First-principles data

- (001) AuLi2Sn2 surface (I41/amd, tetragonal), 9.8 Å thick film: BEEF-vdW (remark: doubtful: it includes the strain energy of another functional's geometry) specific surface energy 0.9 J m-2
- GeSi3C3Sn (Amm2), (010) surface, 6.9 Å film: PET-OMat-S (machine-learned potential) specific surface energy 1.3 J m-2
- (110) In2SSn surface (I-42d, tetragonal), 6.6 Å thick film: DFT (PBEsol) specific surface energy 0.4 J m-2
- (100) orthorhombic perovskite GaO3Y surface, 8.3 Å thick film: DFT (r2SCAN) specific surface energy 1.4 J m-2
- GaAlNP (P3m1), (11-20) surface, 3.5 Å film: WC (remark: doubtful: it includes the strain energy of another functional's geometry) specific surface energy 0.5 J m-2
- Sc2InN3 (P4/nmm), (100) surface, 6.4 Å film: DFT (PBEsol) specific surface energy 2.3 J m-2
- (010) CoGa2 surface (Fddd, orthorhombic), 6.5 Å thick film: optPBE-vdW (remark: doubtful: it includes the strain energy of another functional's geometry) specific surface energy 1.2 J m-2
- (110) Ba8Ga2Zn surface (C2/m, monoclinic), 16.4 Å thick film: DFT (PBEsol) specific surface energy 0.5 J m-2
- (11-20) Hf6NO surface (R-3, rhombohedral), 11.0 Å thick film: SevenNet-l3i5 (machine-learned potential) specific surface energy 1.3 J m-2
- KTaO3 (R-3), (11-20) surface, 10.9 Å film: r²SCAN+SOC specific surface energy 0.6 J m-2
- (11-20) Ag2CSc2 surface (R-3m, rhombohedral), 9.7 Å thick film: hybrid DFT (HSE06) (remark: doubtful: it includes the strain energy of another functional's geometry) specific surface energy 1.4 J m-2
- (10-10) Ge2Ni3SiTi3 surface (P-62m, hexagonal), 10.7 Å thick film: HSE12s (remark: doubtful: it includes the strain energy of another functional's geometry) specific surface energy 2.4 J m-2